Within harmonic transition-state theory on rev-vdW-DF2, the decomposition of the NH adsorbate to H and N adatoms on ruthenium (101̄1) (remark: this method missed its lab check on barriers) is found to have a log10 of the forward rate constant in s⁻¹ at 200 °C of 1.7, a log10 of the forward rate constant in s⁻¹ at 300 °C of 3.8, a log10 of the forward rate constant in s⁻¹ at 400 °C of 5.2 and a log10 of the backward rate constant in site⁻¹ s⁻¹ at 300 °C and unit coverages of 2.1. scission of surface-bound CCO into surface-bound CO and a carbon adatom on Mo(111) was studied in harmonic transition-state theory on optB88-vdW//rev-vdW-DF2 (remark: the same calculation in rev-vdW-DF2 missed its lab check on barriers), where its log10 of the forward rate constant in s⁻¹ at 200 °C equals 6.2, its log10 of the forward rate constant in s⁻¹ at 300 °C equals 7.4, its log10 of the forward rate constant in s⁻¹ at 400 °C equals 8.3 and its log10 of the backward rate constant in site⁻¹ s⁻¹ at 300 °C and unit coverages equals 11.2. Within harmonic transition-state theory on rev-vdW-DF2, the reaction SiClCH3* → CH3* + SiCl* on Ir(111) (remark: this method missed its lab check on barriers) is found to have a log10 of the forward rate constant in s⁻¹ at 200 °C of 5.9, a log10 of the forward rate constant in s⁻¹ at 300 °C of 7.0, a log10 of the forward rate constant in s⁻¹ at 400 °C of 7.8 and a log10 of the backward rate constant in site⁻¹ s⁻¹ at 300 °C and unit coverages of 6.3. the surface reaction hfac(ads) + H₂O(ads) → Hhfac(ads) + OH(ads) on Rh(111) (Hhfac: hexafluoroacetylacetone (enol), hfac: hexafluoroacetylacetonate) was studied in harmonic transition-state theory on r²SCAN+rVV10//rev-vdW-DF2 (remark: the same calculation in rev-vdW-DF2 missed its lab check on barriers; the saddle is mainly another motion than the bond's breaking; the slab's lower magnetic state isn't used), where its log₁₀(k_1/s⁻¹), forward step, per site with θ = 1 for each adsorbed reactant, T = 200 °C equals 9.7, its log₁₀(k_1/s⁻¹), forward step, per site with θ = 1 for each adsorbed reactant, T = 300 °C equals 9.9, its log₁₀(k_1/s⁻¹), forward step, per site with θ = 1 for each adsorbed reactant, T = 400 °C equals 10.0 and its log10 of the backward rate constant in site⁻¹ s⁻¹ at 300 °C and unit coverages equals 11.2.